{"formula": "Li2Co3NbO8", "sg": "R-3m", "case": "-3% strain applied along the [1-100] axis", "xc": "DFT (PBE)", "remark": "doubtful", "mh* (harmonic average over directions) [m0]": 2.511}
{"formula": "Pb4S2SeTe", "sg": "P3m1", "xc": "DFT (r2SCAN)", "average electron effective mass [m0]": 0.24}